When HfFe₄Al₈ [I4/mmm, No. 139] (10 GPa) is calculated with TASK, the magnetic moment is 0.48 μB/atom.
When GeBi₂Te₄ [R3̄m, No. 166] ((101̄0) in-plane biaxial strain of -1%) is calculated with DSH, the computed minimum direct band gap is 0.781 eV. As measured, unstrained GeBi2Te4 (R-3m) has a band gap of 0.18 eV.
We ran PET-OMat-S (machine-learned potential) on Ru₃NiCo₃ [R3m, No. 160] and found that its incompressibility is 209 GPa.
When NbTe₂ [Fmm2, No. 42] is calculated with rVV10, the computed energy gap is 0.00 eV. When NbTe2 (C2/m) is measured, the band gap is 0 eV (a metal, no gap).
We ran HSE12s on Ba₃NiO₄ [R3̄c, No. 167] and found that its maximum local spin moment is 1.594 μB.
When Cd₂Sn₂AsSb₃ [C2, No. 5] is calculated with PET-OMAD-S (machine-learned potential), the mean atomic volume is 32.5 Å^3/atom.
When Ta5Bi [Cmmm] is calculated with PBEsol, the mean atomic volume is 18.6 Å^3/atom.
When PtCuAl [Imma, No. 74] (10 GPa) is calculated with rev-vdW-DF2, the mean density of states in a window of roughly ±0.2 eV centred on EF is 0.365 states/eV per atom.
When CsKNa₂Mg₄P₄ [I4mm, No. 107] is calculated with PBEsol, the reciprocal of the direction-averaged inverse hole effective mass is 0.719 m_e.
When RuO₄ [C2/c, No. 15] ((100) in-plane biaxial strain of -3%) is calculated with HSE06+D3(BJ), the computed energy gap is 3.40 eV.
When Co3Au3Sn2 [P-4m2] is calculated with BEEF-vdW (remark: doubtful), the magnetic moment is 0.02 μB/atom.
We ran PBEsol on Sn₆Ge₇C₃ [Pm, No. 6] and found that its mean density of states in a window of roughly ±0.4 eV centred on EF is 0.275 states/eV per atom.
When La3CuHfSe7 [P63] is calculated with r2SCAN, the E_form is -1.87 eV/atom.
We ran PET-MAD-S 1.6 (machine-learned potential) on GeSc₂Te₄ [I4̄, No. 82] and found that its mean atomic volume is 37.6 Å^3/atom.
When V3GeSi5 [I4mm] is calculated with r²SCAN+rVV10, the mean density of states in a window of roughly ±0.2 eV centred on EF is 0.386 states/eV per atom.
When Au2Cu3 [R-3m] is calculated with EAM (force field), the mean atomic volume is 14.2 Å^3/atom.
We ran LDA on HfWN2 [P-6] (+1.6% biaxial strain in the (10-10) plane) and found that its mean density of states in a window of roughly ±0.4 eV centred on EF is 0.169 states/eV per atom, its E(ε) − E(0) is 11.05 meV/atom and its average in-plane stress (tensile positive) is 9.628 GPa.
When Ru₃Co₅ [Pmm2, No. 25] is calculated with MACE-MPA-0 (machine-learned potential), the minimum optical phonon frequency ω_min at the Γ point (imaginary modes negative) is 106.7 cm^-1.
When CB₄Cl₆O [R3m, No. 160] (+3% [0001]/[112̄0] shear strain) is calculated with DD-RSH-CAM, the computed energy gap is 7.73 eV.
We ran PBEsol on Mg₂TaN₃ [C2/c, No. 15] (uniaxially strained by +0.75% along [010]) and found that its mean atomic volume is 12.2 Å^3/atom.
When Co₄PdMn [Cm, No. 8] is calculated with MACE-MPA-0 (machine-learned potential), the mean atomic volume is 12.1 Å^3/atom.
We ran PBEsol on Ta₅NbSi₄ [P4/m, No. 83] and found that its mean atomic volume is 15.5 Å^3/atom.
When C₂₆H₁₈Se₂ [P1̄, No. 2] (0.5 GPa) is calculated with TASK (remark: doubtful), the reciprocal of the direction-averaged inverse hole effective mass is 3.646 m_e.
When Ga₂BiSb [Pmm2, No. 25] is calculated with PBEsol, the E_form is -0.04 eV/atom.
When K₃Na₂AuO₂Te [P4̄m2, No. 115] is calculated with LDA, the CBM effective mass is 1.05 m_e.
When SrEu₄Ag₅ [P4/mmm, No. 123] is calculated with r2SCAN (remark: doubtful), the mean density of states in a window of roughly ±0.2 eV centred on EF is 0.945 states/eV per atom.
We ran MACE-MPA-0 (machine-learned potential) on YRh2GaGe [P4/nmm] and found that its elastic stiffness coefficient c44 is 29.76 GPa, its νH is 0.386, its polycrystalline longitudinal elastic wave velocity vl is 4.408 km/s, its polycrystalline shear wave velocity is 1.901 km/s and its Debye temperature (elastic) is 244.3 K.
When Fe₂P₂O₇ [C2/m, No. 12] (uniaxially strained by -0.5% along [010]) is calculated with GW (G₀W₀@r²SCAN) (remark: doubtful: this method may have relaxed the cell to another structure than the given one), the computed energy gap is 2.72 eV.
We ran BEEF-vdW on RuTiTaO₆ [P4₂nm, No. 102] ((001) in-plane biaxial strain of -1%) and found that its magnetic moment is 0.11 μB/atom.
When AgCo₄MnSe₈ [F4̄3m, No. 216] is calculated with SCAN+rVV10, the mean density of states in a window of roughly ±0.4 eV centred on EF is 0.263 states/eV per atom, the DOS spin polarization near EF is 39.51 % and the maximum local spin moment is 4.081 μB.
We ran PET-OMAD-S (machine-learned potential) on Li₃BiSe₄ [Cmmm, No. 65] and found that its minimum optical phonon frequency ω_min at the Γ point (imaginary modes negative) is 50.37 cm^-1.
We ran PBEsol on PtCuAl6 [P4/mmm] (at 12 GPa) and found that its mean density of states in a window of roughly ±0.2 eV centred on EF is 0.345 states/eV per atom.